Formula	System	Method	Remark	Result
gas-phase allyl/hydride exchange Ni(C3H5)Cp + AlH3 → Ni(H)Cp + AlH2(CH2CHCH2)	-	transition-state theory with Eckart tunneling on ωB97M-V//ωB97X-D3(BJ)	not checked against measurements; in ωB97M-V at 300 °C it's limited by the products' separation, so only an upper bound; part of the path wasn't followed, so the barrier may be higher; needs a change of spin, so may be far slower; overstated, as the saddle lies below the reactants	log₁₀ k∞ at 100 °C (triplet PES, k∞ in cm³ molec⁻¹ s⁻¹) -16.1; log₁₀ k∞ at 200 °C (triplet PES, k∞ in cm³ molec⁻¹ s⁻¹) -14.0; log₁₀ k∞ at 300 °C (triplet PES, k∞ in cm³ molec⁻¹ s⁻¹) -12.6; log₁₀ k∞ at 400 °C (triplet PES, k∞ in cm³ molec⁻¹ s⁻¹) -11.6
gas-phase formation of AlH(SiH3)(CH3) and CH4 from AlH(CH3)2 and SiH4 by silylation	-	transition-state theory with Eckart tunneling on r2SCAN-D4//ωB97X-D3(BJ)	not checked against measurements	log10 of the high-pressure-limit rate constant (cm³ molecule⁻¹ s⁻¹) at 100 °C -26.9; log10 of the high-pressure-limit rate constant (cm³ molecule⁻¹ s⁻¹) at 200 °C -23.9; log10 of the high-pressure-limit rate constant (cm³ molecule⁻¹ s⁻¹) at 300 °C -22.0; log10 of the high-pressure-limit rate constant (cm³ molecule⁻¹ s⁻¹) at 400 °C -20.5
metathesis reaction In(CH3)3(g) + SiH3N(CH3)2(g) → In(N(CH3)2)(CH3)2(g) + SiH3CH3(g)	-	transition-state theory with Eckart tunneling on ωB97M-V//ωB97X-D3(BJ)	not checked against measurements	log10 of the high-pressure-limit rate constant (cm³ molecule⁻¹ s⁻¹) at 100 °C -25.7; log10 of the high-pressure-limit rate constant (cm³ molecule⁻¹ s⁻¹) at 200 °C -23.8; log10 of the high-pressure-limit rate constant (cm³ molecule⁻¹ s⁻¹) at 300 °C -22.5; log10 of the high-pressure-limit rate constant (cm³ molecule⁻¹ s⁻¹) at 400 °C -21.5
homogeneous gas reaction WF6 + CH3 → WF5 + CH3F (abstraction route)	-	transition-state theory with Eckart tunneling on PW6B95-D3(BJ)//ωB97X-D3(BJ)	not checked against measurements; strong spin-orbit coupling is left out	log10 of the high-pressure-limit rate constant (cm³ molecule⁻¹ s⁻¹) at 100 °C -18.1; log10 of the high-pressure-limit rate constant (cm³ molecule⁻¹ s⁻¹) at 200 °C -16.7; log10 of the high-pressure-limit rate constant (cm³ molecule⁻¹ s⁻¹) at 300 °C -15.7; log10 of the high-pressure-limit rate constant (cm³ molecule⁻¹ s⁻¹) at 400 °C -15.0
ligand redistribution SiF4(g) + Al(CH3)3(g) → SiF3CH3(g) + Al(CH3)2F(g)	-	transition-state theory with Eckart tunneling on PBE0-D3(BJ)//ωB97X-D3(BJ)	not checked against measurements	log10 of the high-pressure-limit rate constant (cm³ molecule⁻¹ s⁻¹) at 100 °C -18.5; log10 of the high-pressure-limit rate constant (cm³ molecule⁻¹ s⁻¹) at 200 °C -17.6; log10 of the high-pressure-limit rate constant (cm³ molecule⁻¹ s⁻¹) at 300 °C -17.0; log10 of the high-pressure-limit rate constant (cm³ molecule⁻¹ s⁻¹) at 400 °C -16.5
gas-phase formation of Zr(SiH3)F3 and HF from ZrF4 and SiH4 by silylation	-	transition-state theory with Eckart tunneling on PBE0-D3(BJ)//ωB97X-D3(BJ)	not checked against measurements	log10 of the high-pressure-limit rate constant (cm³ molecule⁻¹ s⁻¹) at 100 °C -38.4; log10 of the high-pressure-limit rate constant (cm³ molecule⁻¹ s⁻¹) at 200 °C -32.8; log10 of the high-pressure-limit rate constant (cm³ molecule⁻¹ s⁻¹) at 300 °C -29.1; log10 of the high-pressure-limit rate constant (cm³ molecule⁻¹ s⁻¹) at 400 °C -26.4
gas-phase oxygen transfer MoCp2 + N2O → MoOCp2 + N2	-	transition-state theory with Eckart tunneling on r2SCAN-D4//ωB97X-D3(BJ)	the same calculation in ωB97M-V missed its lab check on rates; spin-contaminated; needs a change of spin, so may be far slower; overstated, as the saddle lies below the reactants	log10 k (k in cm³ molecule⁻¹ s⁻¹, 100 °C, singlet path, high-pressure limit) -9.4; log10 k (k in cm³ molecule⁻¹ s⁻¹, 200 °C, singlet path, high-pressure limit) -9.4; log10 k (k in cm³ molecule⁻¹ s⁻¹, 300 °C, singlet path, high-pressure limit) -9.4; log10 k (k in cm³ molecule⁻¹ s⁻¹, 400 °C, singlet path, high-pressure limit) -9.5
ligand redistribution TaF5(g) + SiCl4(g) → TaClF4(g) + SiCl3F(g)	-	transition-state theory with Eckart tunneling on PW6B95-D3(BJ)//ωB97X-D3(BJ)	not checked against measurements	log10 of the high-pressure-limit rate constant (cm³ molecule⁻¹ s⁻¹) at 100 °C -21.9; log10 of the high-pressure-limit rate constant (cm³ molecule⁻¹ s⁻¹) at 200 °C -20.4; log10 of the high-pressure-limit rate constant (cm³ molecule⁻¹ s⁻¹) at 300 °C -19.3; log10 of the high-pressure-limit rate constant (cm³ molecule⁻¹ s⁻¹) at 400 °C -18.6
gas-phase reaction SiH2I2 + N2H4 → SiHI2NHNH2 + H2	-	transition-state theory with Eckart tunneling on r2SCAN-D4//ωB97X-D3(BJ)	the same calculation in ωB97M-V missed its lab check on rates	log10 of the high-pressure-limit rate constant (cm³ molecule⁻¹ s⁻¹) at 100 °C -29.1; log10 of the high-pressure-limit rate constant (cm³ molecule⁻¹ s⁻¹) at 200 °C -26.2; log10 of the high-pressure-limit rate constant (cm³ molecule⁻¹ s⁻¹) at 300 °C -24.1; log10 of the high-pressure-limit rate constant (cm³ molecule⁻¹ s⁻¹) at 400 °C -22.6
gas-phase abstraction Ru(EtCp)2 + H → Ru(cyclo[C(CHCH3)CHCHCHCH])(EtCp) + H2	-	transition-state theory with Eckart tunneling on r2SCAN-D4//ωB97X-D3(BJ)	not checked against measurements	log10 of the high-pressure-limit rate constant (cm³ molecule⁻¹ s⁻¹) at 100 °C -10.2; log10 of the high-pressure-limit rate constant (cm³ molecule⁻¹ s⁻¹) at 200 °C -10.2; log10 of the high-pressure-limit rate constant (cm³ molecule⁻¹ s⁻¹) at 300 °C -10.2; log10 of the high-pressure-limit rate constant (cm³ molecule⁻¹ s⁻¹) at 400 °C -10.2
the gas-phase protolysis HfI4 + CH3OH → Hf(CH3O)I3 + HI	-	transition-state theory with Eckart tunneling on PBE0-D3(BJ)//ωB97X-D3(BJ)	the same calculation in ωB97M-V missed its lab check on rates	log10 of the high-pressure-limit rate constant (cm³ molecule⁻¹ s⁻¹) at 100 °C -14.3; log10 of the high-pressure-limit rate constant (cm³ molecule⁻¹ s⁻¹) at 200 °C -14.1; log10 of the high-pressure-limit rate constant (cm³ molecule⁻¹ s⁻¹) at 300 °C -14.0; log10 of the high-pressure-limit rate constant (cm³ molecule⁻¹ s⁻¹) at 400 °C -13.9
gas-phase reaction HfCpCl3 + cyclo[CH2SiH2CH2SiH2] → Hf(CH2SiH2CH2SiH2Cl)CpCl2	second reactant: a molecular model of a carbosilane ring of two Si; surface modeled: a low-k organosilicate	transition-state theory with Eckart tunneling on r2SCAN-D4//ωB97X-D3(BJ)	not checked against measurements; another of the model's groups binds in the highest saddle, which may lie too low	log10 of the high-pressure-limit rate constant (cm³ molecule⁻¹ s⁻¹) at 100 °C -34.3; log10 of the high-pressure-limit rate constant (cm³ molecule⁻¹ s⁻¹) at 200 °C -30.5; log10 of the high-pressure-limit rate constant (cm³ molecule⁻¹ s⁻¹) at 300 °C -28.0; log10 of the high-pressure-limit rate constant (cm³ molecule⁻¹ s⁻¹) at 400 °C -26.2
gas-phase ligand exchange SiH2Cl2 + SiH2Cl2 → SiHCl3 + SiH3Cl	-	transition-state theory with Eckart tunneling on r2SCAN-D4//ωB97X-D3(BJ)	not checked against measurements	log10 of the high-pressure-limit rate constant (cm³ molecule⁻¹ s⁻¹) at 100 °C -37.2; log10 of the high-pressure-limit rate constant (cm³ molecule⁻¹ s⁻¹) at 200 °C -32.3; log10 of the high-pressure-limit rate constant (cm³ molecule⁻¹ s⁻¹) at 300 °C -29.2; log10 of the high-pressure-limit rate constant (cm³ molecule⁻¹ s⁻¹) at 400 °C -26.9
the gas-phase reaction WF6 + cyclo[OSiH2OSiH2OSiH2OSiH2] → W(OSiH2OSiH2OSiH2OSiH2F)F5	second reactant: a molecular model of a siloxane ring of four Si; surface modeled: silica	transition-state theory with Eckart tunneling on r2SCAN-D4//ωB97X-D3(BJ)	not checked against measurements; part of the path wasn't followed, so the barrier may be higher	log10 of the high-pressure-limit rate constant (cm³ molecule⁻¹ s⁻¹) at 100 °C -26.6; log10 of the high-pressure-limit rate constant (cm³ molecule⁻¹ s⁻¹) at 200 °C -24.3; log10 of the high-pressure-limit rate constant (cm³ molecule⁻¹ s⁻¹) at 300 °C -22.7; log10 of the high-pressure-limit rate constant (cm³ molecule⁻¹ s⁻¹) at 400 °C -21.6
the gas-phase protolysis MoOCl4 + (CH3)2NNH2 → MoO(CH3N(CH3)NH)Cl3 + HCl	-	transition-state theory with Eckart tunneling on ωB97M-V//ωB97X-D3(BJ)	this method missed its lab check on rates; overstated, as the saddle lies below the reactants	log10 of the high-pressure-limit rate constant (cm³ molecule⁻¹ s⁻¹) at 100 °C -9.6; log10 of the high-pressure-limit rate constant (cm³ molecule⁻¹ s⁻¹) at 200 °C -10.3; log10 of the high-pressure-limit rate constant (cm³ molecule⁻¹ s⁻¹) at 300 °C -11.1; log10 of the high-pressure-limit rate constant (cm³ molecule⁻¹ s⁻¹) at 400 °C -11.7
the gas-phase protolysis AlF3 + H2O2 → Al(OOH)F2 + HF	-	transition-state theory with Eckart tunneling on CCSD(T)//ωB97X-D3(BJ)	the same calculation in ωB97M-V missed its lab check on rates; overstated, as the saddle lies below the reactants; the pair may be trapped as a complex	log10 of the high-pressure-limit rate constant (cm³ molecule⁻¹ s⁻¹) at 100 °C -13.5; log10 of the high-pressure-limit rate constant (cm³ molecule⁻¹ s⁻¹) at 200 °C -13.4; log10 of the high-pressure-limit rate constant (cm³ molecule⁻¹ s⁻¹) at 300 °C -13.3; log10 of the high-pressure-limit rate constant (cm³ molecule⁻¹ s⁻¹) at 400 °C -13.2
the gas-phase addition Nb((CH3)3CN)(N(CH3)2)3 + H2 → NbH((CH3)3CNH)(N(CH3)2)3	-	transition-state theory with Eckart tunneling on ωB97M-V//ωB97X-D3(BJ)	not checked against measurements; may be far slower at low pressure	log10 of the high-pressure-limit rate constant (cm³ molecule⁻¹ s⁻¹) at 100 °C -29.9; log10 of the high-pressure-limit rate constant (cm³ molecule⁻¹ s⁻¹) at 200 °C -26.2; log10 of the high-pressure-limit rate constant (cm³ molecule⁻¹ s⁻¹) at 300 °C -23.8; log10 of the high-pressure-limit rate constant (cm³ molecule⁻¹ s⁻¹) at 400 °C -22.0
gas-phase oxidative addition Rh(MeCp) + Si2H6 → Rh(MeCp)(SiH3)2	-	transition-state theory with Eckart tunneling on PBE0-D3(BJ)//ωB97X-D3(BJ)	the same calculation in ωB97M-V missed its lab check on rates; in ωB97M-V at 300 °C it's limited by collisions, so only an upper bound; needs a change of spin, so may be far slower; overstated, as the saddle lies below the reactants; may be far slower at low pressure; a path in another spin may be far faster	log₁₀ k∞ at 100 °C (triplet PES, k∞ in cm³ molec⁻¹ s⁻¹) -9.5; log₁₀ k∞ at 200 °C (triplet PES, k∞ in cm³ molec⁻¹ s⁻¹) -9.4; log₁₀ k∞ at 300 °C (triplet PES, k∞ in cm³ molec⁻¹ s⁻¹) -9.4; log₁₀ k∞ at 400 °C (triplet PES, k∞ in cm³ molec⁻¹ s⁻¹) -9.4
gas-phase reaction MoOCl4 + cyclo[OSiH2OSiH2OSiH2] → MoO(OSiH2OSiH2OSiH2Cl)Cl3	second reactant: a molecular model of a siloxane ring of three Si; surface modeled: silica	transition-state theory with Eckart tunneling on ωB97M-V//ωB97X-D3(BJ)	not checked against measurements	log10 of the high-pressure-limit rate constant (cm³ molecule⁻¹ s⁻¹) at 100 °C -24.4; log10 of the high-pressure-limit rate constant (cm³ molecule⁻¹ s⁻¹) at 200 °C -22.4; log10 of the high-pressure-limit rate constant (cm³ molecule⁻¹ s⁻¹) at 300 °C -21.1; log10 of the high-pressure-limit rate constant (cm³ molecule⁻¹ s⁻¹) at 400 °C -20.1
oxidative addition reaction PtCl2(CO) + N2H4 → Pt(NH2)2Cl2(CO) in the gas phase	-	transition-state theory with Eckart tunneling on r2SCAN-D4//ωB97X-D3(BJ)	the same calculation in ωB97M-V missed its lab check on rates; spin-contaminated; may be far slower at low pressure; the pair may be trapped as a complex	log10 of the high-pressure-limit rate constant (cm³ molecule⁻¹ s⁻¹) at 100 °C -16.9; log10 of the high-pressure-limit rate constant (cm³ molecule⁻¹ s⁻¹) at 200 °C -16.4; log10 of the high-pressure-limit rate constant (cm³ molecule⁻¹ s⁻¹) at 300 °C -16.0; log10 of the high-pressure-limit rate constant (cm³ molecule⁻¹ s⁻¹) at 400 °C -15.7
gas-phase reaction WF6 + SiH3OSiOSiH3 → W(SiF(OSiH3)2)F5	second reactant: a molecular model of a twofold Si, which is a silylene; surface modeled: silica	transition-state theory with Eckart tunneling on r2SCAN-D4//ωB97X-D3(BJ)	not checked against measurements	log10 of the high-pressure-limit rate constant (cm³ molecule⁻¹ s⁻¹) at 100 °C -14.6; log10 of the high-pressure-limit rate constant (cm³ molecule⁻¹ s⁻¹) at 200 °C -14.7; log10 of the high-pressure-limit rate constant (cm³ molecule⁻¹ s⁻¹) at 300 °C -14.8; log10 of the high-pressure-limit rate constant (cm³ molecule⁻¹ s⁻¹) at 400 °C -14.8
ligand redistribution AlH(CH3)2(g) + SiH2Cl2(g) → AlH2(CH3)(g) + SiHCl2CH3(g)	-	transition-state theory with Eckart tunneling on PW6B95-D3(BJ)//ωB97X-D3(BJ)	not checked against measurements	log10 of the high-pressure-limit rate constant (cm³ molecule⁻¹ s⁻¹) at 100 °C -24.1; log10 of the high-pressure-limit rate constant (cm³ molecule⁻¹ s⁻¹) at 200 °C -22.3; log10 of the high-pressure-limit rate constant (cm³ molecule⁻¹ s⁻¹) at 300 °C -21.0; log10 of the high-pressure-limit rate constant (cm³ molecule⁻¹ s⁻¹) at 400 °C -20.2
ligand redistribution SiH2I2(g) + Zn(C2H5)2(g) → SiHI2CH2CH3(g) + ZnH(C2H5)(g)	-	transition-state theory with Eckart tunneling on ωB97M-V//ωB97X-D3(BJ)	not checked against measurements	log10 of the high-pressure-limit rate constant (cm³ molecule⁻¹ s⁻¹) at 100 °C -31.8; log10 of the high-pressure-limit rate constant (cm³ molecule⁻¹ s⁻¹) at 200 °C -28.3; log10 of the high-pressure-limit rate constant (cm³ molecule⁻¹ s⁻¹) at 300 °C -26.0; log10 of the high-pressure-limit rate constant (cm³ molecule⁻¹ s⁻¹) at 400 °C -24.4
ligand redistribution MoO2Br2(g) + SiH2I2(g) → MoO2BrI(g) + SiH2BrI(g)	-	transition-state theory with Eckart tunneling on r2SCAN-D4//ωB97X-D3(BJ)	not checked against measurements	log10 of the high-pressure-limit rate constant (cm³ molecule⁻¹ s⁻¹) at 100 °C -29.6; log10 of the high-pressure-limit rate constant (cm³ molecule⁻¹ s⁻¹) at 200 °C -26.6; log10 of the high-pressure-limit rate constant (cm³ molecule⁻¹ s⁻¹) at 300 °C -24.7; log10 of the high-pressure-limit rate constant (cm³ molecule⁻¹ s⁻¹) at 400 °C -23.3
WO2Cl2 + CH4 → W(CH3O)(OH)Cl2 (addition, gas phase)	-	transition-state theory with Eckart tunneling on PBE0-D3(BJ)//ωB97X-D3(BJ)	not checked against measurements; needs a change of spin, so may be far slower; may be far slower at low pressure; a path in another spin may be far faster; strong spin-orbit coupling is left out	log10 k (k in cm³ molecule⁻¹ s⁻¹, 100 °C, singlet path, high-pressure limit) -64.4; log10 k (k in cm³ molecule⁻¹ s⁻¹, 200 °C, singlet path, high-pressure limit) -53.5; log10 k (k in cm³ molecule⁻¹ s⁻¹, 300 °C, singlet path, high-pressure limit) -46.3; log10 k (k in cm³ molecule⁻¹ s⁻¹, 400 °C, singlet path, high-pressure limit) -41.3
gas-phase reaction Al(CH3CH(CH3)O)(CH3)2 + SiCl(OSiH3)3 → Al(CH3)2Cl + Si(OSiH3)3(OCH(CH3)2)	second reactant: a molecular model of a chloride; surface modeled: silica	transition-state theory with Eckart tunneling on r2SCAN-D4//ωB97X-D3(BJ)	not checked against measurements; overstated, as the saddle lies below the reactants	log10 of the high-pressure-limit rate constant (cm³ molecule⁻¹ s⁻¹) at 100 °C -15.8; log10 of the high-pressure-limit rate constant (cm³ molecule⁻¹ s⁻¹) at 200 °C -16.3; log10 of the high-pressure-limit rate constant (cm³ molecule⁻¹ s⁻¹) at 300 °C -16.6; log10 of the high-pressure-limit rate constant (cm³ molecule⁻¹ s⁻¹) at 400 °C -16.7
ligand redistribution MoO2F2(g) + Si2H6(g) → MoH(O)2F(g) + SiH3SiH2F(g)	-	transition-state theory with Eckart tunneling on PBE0-D3(BJ)//ωB97X-D3(BJ)	not checked against measurements	log10 of the high-pressure-limit rate constant (cm³ molecule⁻¹ s⁻¹) at 100 °C -23.8; log10 of the high-pressure-limit rate constant (cm³ molecule⁻¹ s⁻¹) at 200 °C -21.8; log10 of the high-pressure-limit rate constant (cm³ molecule⁻¹ s⁻¹) at 300 °C -20.4; log10 of the high-pressure-limit rate constant (cm³ molecule⁻¹ s⁻¹) at 400 °C -19.5
MoO2Br2 + HI → MoO(OH)Br2I (addition, gas phase)	-	transition-state theory with Eckart tunneling on ωB97M-V//ωB97X-D3(BJ)	not checked against measurements; part of the path wasn't followed, so the barrier may be higher; may be far slower at low pressure	log10 of the high-pressure-limit rate constant (cm³ molecule⁻¹ s⁻¹) at 100 °C -23.4; log10 of the high-pressure-limit rate constant (cm³ molecule⁻¹ s⁻¹) at 200 °C -21.4; log10 of the high-pressure-limit rate constant (cm³ molecule⁻¹ s⁻¹) at 300 °C -20.1; log10 of the high-pressure-limit rate constant (cm³ molecule⁻¹ s⁻¹) at 400 °C -19.1
gas-phase formation of Ni(CH2CHCH2)(SiH3) and SiH3CH2CHCH2 from Ni(CH2CHCH2)2 and Si2H6 by silylation	-	transition-state theory with Eckart tunneling on r2SCAN-D4//ωB97X-D3(BJ)	not checked against measurements; overstated, as the saddle lies below the reactants	log10 of the high-pressure-limit rate constant (cm³ molecule⁻¹ s⁻¹) at 100 °C -23.5; log10 of the high-pressure-limit rate constant (cm³ molecule⁻¹ s⁻¹) at 200 °C -20.0; log10 of the high-pressure-limit rate constant (cm³ molecule⁻¹ s⁻¹) at 300 °C -17.7; log10 of the high-pressure-limit rate constant (cm³ molecule⁻¹ s⁻¹) at 400 °C -16.1
gas-phase silylation Rh(C2H4)2(acac) + Si2H6 → Rh(C2H4)2(SiH3) + SiH3OC(CH3)(CHC(CH3)(O))	acac: acetylacetonate	transition-state theory with Eckart tunneling on r2SCAN-D4//ωB97X-D3(BJ)	not checked against measurements; a far lower saddle may exist; the pair may be trapped as a complex	log10 of the high-pressure-limit rate constant (cm³ molecule⁻¹ s⁻¹) at 100 °C -22.4; log10 of the high-pressure-limit rate constant (cm³ molecule⁻¹ s⁻¹) at 200 °C -20.8; log10 of the high-pressure-limit rate constant (cm³ molecule⁻¹ s⁻¹) at 300 °C -19.8; log10 of the high-pressure-limit rate constant (cm³ molecule⁻¹ s⁻¹) at 400 °C -19.0
the gas-phase ligand exchange MoF5 + BH3 → MoHF4 + BH2F	-	transition-state theory with Eckart tunneling on ωB97M-V//ωB97X-D3(BJ)	not checked against measurements; in ωB97M-V at 300 °C it's limited by collisions, so only an upper bound; overstated, as the saddle lies below the reactants	log10 of the high-pressure-limit rate constant (cm³ molecule⁻¹ s⁻¹) at 100 °C -9.2; log10 of the high-pressure-limit rate constant (cm³ molecule⁻¹ s⁻¹) at 200 °C -9.2; log10 of the high-pressure-limit rate constant (cm³ molecule⁻¹ s⁻¹) at 300 °C -9.1; log10 of the high-pressure-limit rate constant (cm³ molecule⁻¹ s⁻¹) at 400 °C -9.1
gas-phase reaction RuO4 + Si(NH2)(OSiH3)3 → RuO3(NHSi(OSiH3)3)(OH)	second reactant: a molecular model of an amino group on oxide; surface modeled: silicon oxynitride	transition-state theory with Eckart tunneling on r2SCAN-D4//ωB97X-D3(BJ)	not checked against measurements; spin-contaminated; part of the path wasn't followed, so the barrier may be higher	log10 of the high-pressure-limit rate constant (cm³ molecule⁻¹ s⁻¹) at 100 °C -29.8; log10 of the high-pressure-limit rate constant (cm³ molecule⁻¹ s⁻¹) at 200 °C -26.9; log10 of the high-pressure-limit rate constant (cm³ molecule⁻¹ s⁻¹) at 300 °C -24.9; log10 of the high-pressure-limit rate constant (cm³ molecule⁻¹ s⁻¹) at 400 °C -23.4